Calculations on a substrate-free ZrO2 film 6 cation layers thick, cut parallel to the (111) plane of the monoclinic P21/c crystal (bare, doped with 1 Si for Zr per 49 Å² cell, dopants in the second cation layer) with one-shot HSE06 on r²SCAN+rVV10 orbitals and geometries (remark: not checked against measurements) yield a Si solution energy E_sol (α-cristobalite as source, monoclinic ZrO2 as by-product) of 1.592 eV per Si.